Simulation summary

Calculations on Ba2Ru2Ge2N (space group C2/m, No. 12) with r2SCAN yield an interband part of Im ε(ω) at a photon energy of 3 eV of 9.8 and an interband part of Im ε(ω) at a photon energy of 5 eV of 5.4. Calculations on ordered K0.2Na0.8Cl (space group R-3m, No. 166) with HSE06 yield a calculated energy band gap of 6.5 eV. Calculations on LiAu3Sn4 (space group P63mc) with r2SCAN yield a C_abs/V of a small sphere in water (400–700 nm) of 12 μm²/μm³ and a C_abs/V of a small sphere in water (700–1350 nm) of 3.1 μm²/μm³. With r2SCAN, we obtain for Sr3Ca4Ag4 (space group Immm, No. 71) a volume of 33 A^3/atom. Calculations on Ra3Mn2O8 (space group R-3m, No. 166) with r²SCAN+U yield a zz component of the Mn electric-field-gradient tensor in its principal axis system of 0.65 ×10²¹ V/m², an EFG asymmetry (Mn) of 0.00, a magnitude of e²qQ/h at the Mn site of 5.21 MHz and a highest-frequency Mn NQR line of 1.56 MHz. With r2SCAN, we obtain for YFe4Si2 (space group Pnnm, No. 58) a modulus of rigidity of 75.9 GPa, a Young's modulus E of 192 GPa, a Poisson's ratio (μ) of 0.26, a volumetric mass density of 6.14 g/cc, a bulk modulus under hydrostatic loading of 134 GPa and an A^U of 0.74. Calculations on Ca2Cu3ZnSn4 (space group P-4m2) with r2SCAN yield a magnitude of e²qQ/h at the Zn site of 4.82 MHz and a highest-frequency Zn NQR line of 1.45 MHz. With r2SCAN, we obtain for weberite-type Ho3TaO7 a splitting of the top two valence bands of 0.06 eV. With r2SCAN, we obtain for MgFe6P4 (space group P-6m2) a reflectance at a wavelength of 450 nm of 46 %, a reflectance at a wavelength of 550 nm of 48 %, a reflectance at a wavelength of 633 nm of 49 % and a reflectance at a wavelength of 650 nm of 49 %. Calculations on Ti6AlGe (space group P-6m2, No. 187) with r2SCAN yield an interband part of Im ε(ω) at a photon energy of 0.5 eV of 81, an interband part of Im ε(ω) at a photon energy of 0.75 eV of 58, an interband part of Im ε(ω) at a photon energy of 1 eV of 42, an interband part of Im ε(ω) at a photon energy of 1.25 eV of 31, an interband part of Im ε(ω) at a photon energy of 1.5 eV of 24 and an interband part of Im ε(ω) at a photon energy of 2 eV of 26. Calculations on LaMg2Ru (space group Pnma, No. 62) with r2SCAN yield a volume of 24 A^3/atom. With r2SCAN, we obtain for Na2Ge2S5 (space group Cmcm, No. 63) an effective mass of electrons of 1.00 m₀.